{"formula": "Ni23RuO24", "sg": "P-3m1, #164", "xc": "r2SCAN+U", "modulus of elasticity in shear [GPa]": 103, "modulus of elasticity [GPa]": 267}
{"formula": "Mn2GeSi", "sg": "P2_1, #4", "xc": "DFT (r2SCAN)", "modulus of elasticity in shear [GPa]": 92, "modulus of elasticity [GPa]": 227}
{"formula": "NiIrSn2", "sg": "P-3m1, #164", "xc": "DFT (r2SCAN)", "modulus of elasticity in shear [GPa]": 55, "modulus of elasticity [GPa]": 147}
{"formula": "KPb7Mo8O32", "sg": "P-4, #81", "xc": "DFT (r2SCAN)", "modulus of elasticity in shear [GPa]": 26, "modulus of elasticity [GPa]": 69}